Simulation summary

Ba2WF8 [C2/m] | r²SCAN+U shifted to the HSE06 gap | calculated onset above band gap 3.42 eV | onset of direct absorption at 10 per μm 6.67 eV | direct absorption at 589 nm 0.00 per μm | efficiency of an ideal solar cell 0.5 μm thick by direct absorption 0.3 %
Cs2In2Bi2O [C2/m] | r²SCAN+rVV10 shifted to the HSE06 gap | calculated onset above band gap 0.13 eV | onset of direct absorption at 10 per μm 1.81 eV | direct absorption at 589 nm 22 per μm | efficiency of an ideal solar cell 0.5 μm thick by direct absorption 25.5 %
CdGeP2 chalcopyrite | r²SCAN shifted to the HSE06 gap | calculated onset above band gap 0.20 eV | onset of direct absorption at 10 per μm 2.55 eV | direct absorption at 589 nm 3.0 per μm | efficiency of an ideal solar cell 0.5 μm thick by direct absorption 23.9 %
C17H8Br2F4O2 [P-1] | r²SCAN+rVV10 shifted to the HSE06 gap | calculated onset above band gap 0.39 eV | onset of direct absorption at 10 per μm 3.57 eV | direct absorption at 589 nm 0.00 per μm | efficiency of an ideal solar cell 0.5 μm thick by direct absorption 6.1 %
FrBi2Cl7 [Cmmm] | r²SCAN shifted to the HSE06 gap+SOC | calculated onset above band gap 0.09 eV | onset of direct absorption at 10 per μm 2.30 eV | direct absorption at 589 nm 2.0 per μm | efficiency of an ideal solar cell 0.5 μm thick by direct absorption 19.6 %
NaCa2RhO4 [Cmmm] | r²SCAN shifted to the HSE06 gap | calculated onset above band gap 0.51 eV | onset of direct absorption at 10 per μm 3.88 eV | direct absorption at 589 nm 0.00 per μm | efficiency of an ideal solar cell 0.5 μm thick by direct absorption 2.1 %
Ba2AuP [R3m] | r²SCAN+rVV10 shifted to the HSE06 gap | calculated onset above band gap 0.11 eV | onset of direct absorption at 10 per μm 1.57 eV | direct absorption at 589 nm 21 per μm | efficiency of an ideal solar cell 0.5 μm thick by direct absorption 29.8 %
USI3 [Imma] | r²SCAN+rVV10 shifted to the HSE06 gap | calculated onset above band gap 0.26 eV | onset of direct absorption at 10 per μm 2.30 eV | direct absorption at 589 nm 3.9 per μm | efficiency of an ideal solar cell 0.5 μm thick by direct absorption 22.9 %
CaSnGe2O6 [C2/c] | r²SCAN shifted to the HSE06 gap | calculated onset above band gap 0.17 eV | onset of direct absorption at 10 per μm 3.66 eV | direct absorption at 589 nm 0.00 per μm | efficiency of an ideal solar cell 0.5 μm thick by direct absorption 7.2 %
BiGaAl2S6 [C2/c] | r²SCAN shifted to the HSE06 gap+SOC | calculated onset above band gap 0.00 eV | onset of direct absorption at 10 per μm 2.93 eV | direct absorption at 589 nm 0.00 per μm | efficiency of an ideal solar cell 0.5 μm thick by direct absorption 14.6 %
Ag2Ga2TeSe3 [C2] | r²SCAN+rVV10 shifted to the HSE06 gap | calculated onset above band gap 0.16 eV | onset of direct absorption at 10 per μm 2.64 eV | direct absorption at 589 nm 5.1 per μm | efficiency of an ideal solar cell 0.5 μm thick by direct absorption 28.8 %
Ag2HgGeS4 [I-42m] | r²SCAN shifted to the HSE06 gap | calculated onset above band gap 0.03 eV | onset of direct absorption at 10 per μm 2.55 eV | direct absorption at 589 nm 6.4 per μm | efficiency of an ideal solar cell 0.5 μm thick by direct absorption 31.5 %
Cs2Am(AsO4)2 [I4_1/amd] | r²SCAN shifted to the HSE06 gap | calculated onset above band gap 0.02 eV | onset of direct absorption at 10 per μm 2.07 eV | direct absorption at 589 nm 15 per μm | efficiency of an ideal solar cell 0.5 μm thick by direct absorption 22.1 %
K4Pb3O8 [R-3m] | r²SCAN shifted to the HSE06 gap | calculated onset above band gap 0.05 eV | onset of direct absorption at 10 per μm 3.30 eV | direct absorption at 589 nm 1.8 per μm | efficiency of an ideal solar cell 0.5 μm thick by direct absorption 21.4 %
CsMoBr6 [C2/c] | r²SCAN+U+rVV10 shifted to the HSE06 gap | calculated onset above band gap 0.13 eV | onset of direct absorption at 10 per μm 1.26 eV | direct absorption at 589 nm 19 per μm | efficiency of an ideal solar cell 0.5 μm thick by direct absorption 26.7 %
3R-AgFeO2 | r²SCAN+U shifted to the HSE06 gap | calculated onset above band gap 0.40 eV | onset of direct absorption at 10 per μm 2.98 eV | direct absorption at 589 nm 0.00 per μm | efficiency of an ideal solar cell 0.5 μm thick by direct absorption 6.2 %